Simulation summary

| formula | space group | system | theory | remark | energy relative to the P63mc (form 1) structure [meV/atom] |
|---|---|---|---|---|---|
| zinc-blende ZnS | F-43m | - | PET-OMat-S (machine-learned potential) | - | -0.29 |
| 2H-SiC | P63mc | initial structure: wurtzite | r²SCAN | doubtful: it includes the strain energy of another functional's geometry | 3.64 |
| wurtzite HgS | P63mc | started as wurtzite | r²SCAN+D3(BJ) | - | 0.53 |
| rhombohedral ZrC | R3m | - | MACE-MPA-0 (machine-learned potential) | - | 13.14 |